Computed values

hexagonal BN, P63/mmc starting geometry
functional: HSE06@PBE
calculated energy band gap: 4.84 eV
observed: band gap = 5.9 eV (hexagonal, direct)